Simulation summary

rhombohedral Ir3Si4 (R-3m)
functional: HSE06
density of states within about 0.2 eV of the Fermi energy: 0.206 states/eV per atom

tetragonal Ta5VAu2 (P-4m2)
functional: r2SCAN
density of states within about 0.2 eV of the Fermi energy: 0.907 states/eV per atom
spin polarisation near the Fermi level: 21.30 %
maximum site-projected spin moment: 1.485 μ_B